DFT results

crystal  case  method  remark  QTAIM charge of the attacked Si center [e]  Bader charge on the leaving H atom [e]
a-SiN:H with 20 at.% H (Si₄₄N₆₂H₂₆ model)  reaction Si-H + H2S → Si-SH + H2 of one molecule with one Si-H bond, at one 1.48 Å bond picked for a low transition state, with the attacked Si bonded to 1 H and 3 N, and the leaving H to 1 Si, before the molecule comes  r²SCAN+rVV10  the glass is a bond-switching model  3.00  -0.68